Computed values

With WC, we obtain for Zr₂TiNiSi₄ (space group Pm) (-3% uniaxial strain parallel to [010]) a calculated band gap of 0.0 eV.

With DFT (LDA), we obtain for Ru2PtNi (space group P2/m) (at 5 GPa) a calculated band gap of 0.0 eV.

With GW (G0W0@PBE), we obtain for KNaSbNbO₆ (space group F4̄3m) (+3% (110) biaxial strain, out-of-plane dimension fixed) a calculated band gap of 2.9 eV.

With DFT-PBEsol, we obtain for FeScO₃ (space group R32) (remark: not the ground state) a calculated band gap of 0.0 eV.

Calculations on ordered Ga₀.₅Al₀.₅N (space group P3m1) with GW (G0W0@PBE) yield a calculated band gap of 4.1 eV.

With DFT (r2SCAN), we obtain for FeIr2Ni (space group P4/mmm) (remark: not the ground state) a calculated band gap of 0.0 eV.

With DFT-PBEsol, we obtain for NiCd2Al (space group Pm) a calculated band gap of 0.0 eV.

With HSE06@PBE, we obtain for ordered ZnS₀.₅Se₀.₅ (space group Pmn2₁) a calculated band gap of 2.6 eV.

With DFT-PBE, we obtain for FePtB₂ (space group Amm2) (same cell size and shape as FeNiB₂) a calculated band gap of 0.0 eV.

With HSE06@PBE, we obtain for a two-dimensional (2D) nanosheet of moly disulfide (MoS₂) (remark: doubtful: the step to a band edge, which was taken from another method's bands, may not hold here) a calculated band gap of 2.5 eV.

Calculations on ordered W₀.₇₅Mo₀.₂₅Se₂ (space group Pmm2) ((010)-plane biaxial strain: -0.75%) with HSEsol yield a calculated band gap of 1.3 eV.

With hybrid DFT (HSE06), we obtain for GaY₃N₄ (space group P4̄3m) a calculated band gap of 1.5 eV.

Calculations on indium orthoarsenate (InAsO₄) (space group Cmcm) (same cell size and shape as InVO₄) with rSCAN yield a calculated band gap of 2.3 eV.

Calculations on Cs₃KAg₂As₂ (space group Pm) with HSE06@PBE yield a calculated band gap of 1.5 eV.

With HSE06@PBE, we obtain for KYSn₂O₆ (space group P4/mmm) a calculated band gap of 3.3 eV.

Calculations on WMoGeSi₃ (space group Cm) (+3% (001) biaxial strain, out-of-plane dimension fixed) with DFT-PBEsol yield a calculated band gap of 0.0 eV.